Ru2Mo2VTi3N4 [C2, #5]
functional: DFT (PBEsol)
remark: doubtful: it relaxed to a cell whose proportions differ from the given one's by over 8%
mean atomic volume: 11.4 Å^3/atom

PbSn2SiO8 [Cmmm, #65]
functional: r2SCAN meta-GGA
harmonic mean of the directional hole effective masses: 1.700 m_0

HfY2Mg3 [P4/mmm, #123]
functional: DFT (PBEsol)
DOS within ~0.2 eV of E_F: 1.060 states/eV per atom
Hill-averaged shear modulus G_H: 24.22 GPa
polycrystalline Young's modulus (Hill): 62.79 GPa
elastic tensor component C11: 64.09 GPa
elastic tensor component C12: 45.22 GPa
elastic tensor component C13: 46.75 GPa

CdAg2SiSeTe3 [Cm, #8]
functional: TASK
electron band mass: 0.15 m_0

CsH (caesium hydride) [R3m, #160]
functional: HSE06 hybrid DFT
theoretical smallest direct gap: 3.362 eV
experimental value: CsH (Fm-3m): band gap = 4.4 eV (at zero pressure)

Pd2LaCaSb2 [P-3m1, #164]
functional: HSE06 hybrid DFT
elastic tensor component C33: 73.27 GPa
elastic tensor component C44: 30.51 GPa
Hill-averaged Poisson ratio: 0.314
polycrystalline P-wave velocity: 3.929 km/s
polycrystalline transverse sound velocity: 2.046 km/s
θ_D from the mean sound velocity: 233.2 K

NbHfCN [P-6m2, #187]
functional: HSE06 hybrid DFT
theoretical bandgap: 0.00 eV

Ag4PdCa [F-43m, #216], (111) in-plane biaxial strain of -1%
functional: DFT (PBEsol)
lowest optical-branch frequency at the BZ center (negative for an imaginary mode): 30.98 cm-1